According to PBEsol, tetragonal AlN2Sc (I4_1/amd, No. 141) (under biaxial strain of +0.8% in the (001) plane) has an out-of-plane strain ε_⊥ for the (001) orientation of -0.468 %.

According to r2SCAN, tetragonal GeO4Ti (P-42_1m, No. 113) (under biaxial strain of -1.5% in the (001) plane) has an out-of-plane strain ε_⊥ for the (001) orientation of 1.093 %.

At the PBE level, tetragonal BiBr2F2Na (P4mm, No. 99) (under biaxial strain of -1% in the (001) plane) shows an out-of-plane strain ε_⊥ for the (001) orientation of 1.527 %.

At the PBE level, tetragonal O8Ti3Zr (P-4m2, No. 115) (under biaxial strain of +1.2% in the (001) plane) shows an out-of-plane strain ε_⊥ for the (001) orientation of -1.542 %.

At the PBEsol level, tetragonal Ir2Pd (I4/mmm, No. 139) (under biaxial strain of +0.8% in the (001) plane) shows an out-of-plane strain ε_⊥ for the (001) orientation of -0.865 %.

At the PBE level, L10 FePt (P4/mmm) (+1.6% biaxial strain in the (001) plane) shows an out-of-plane strain ε_⊥ for the (001) orientation of -1.621 %.

At the PBEsol level, HfZr3O8 (P-4m2) (+1% biaxial strain in the (001) plane) shows an out-of-plane strain ε_⊥ for the (001) orientation of -0.396 %.

At the PBE level, MnCoNi6 (P4/mmm) (+1.5% biaxial strain in the (001) plane) shows an out-of-plane strain ε_⊥ for the (001) orientation of -1.643 %.